MVS run on alpha-Sr₂CrO₄ (I4/mmm) finished: average DOS within approximately ±0.2 eV of the Fermi level = 0.390 states/eV per atom, electron spin polarization in an energy window around EF = 100 %, largest single-site spin moment (m_max) = 2.015 Bohr magnetons
HISS run on cubic lanthanum ruthenium antimonide (La₃RuSb) (Pm-3m) finished: calculated bandgap = 0.00 eV
PET-OMat-S (machine-learned potential) run on tetragonal cobalt silver tin selenide (CoAg₂SnSe₄) (I-4) (remark: not the ground state) finished: elastic stiffness constant C44 = 22.30 GPa, Poisson's ratio (Voigt–Reuss–Hill average) = 0.363, longitudinal acoustic velocity (polycrystalline average) = 3.697 km/s, polycrystalline transverse sound velocity = 1.716 km/s, Debye characteristic temperature from elastic data = 193.1 K
r²SCAN run on trigonal Mg-Y-Lu-In compound Mg₂Y₂LuIn (P-3m1) finished: enthalpy of formation = -0.31 eV atom⁻¹
optB86b-vdW run on Pb3SnS4 (Amm2), +1.6% biaxial strain in the (001) plane, other dimensions held finished: strain energy Es = 5.337 meV atom⁻¹, average of the two in-plane principal stresses (tension taken as positive) = 2.093 GPa
HSE06 run on tetragonal Au-Ag compound AuAg₃ (I4/mmm), ε_biax = -2% in the (001) plane finished: frequency of the lowest Γ-point optical mode (negative values denote imaginary frequencies) = 86.44 cm-1
LC-ωPBE run on trigonal B₂NP (P3m1), (11-20) plane strained biaxially by +3%, remaining dimensions unchanged finished: calculated minimum direct band gap = 6.543 eV
LDA run on cubic titanium iron cobalt silicide (TiFeCoSi) (F-43m), (001) plane strained biaxially by +1.5%, remaining dimensions unchanged (remark: doubtful: the smearing may have much effect on the result) finished: electron spin polarization in an energy window around EF = 67.14 %, largest single-site spin moment (m_max) = 0.549 Bohr magnetons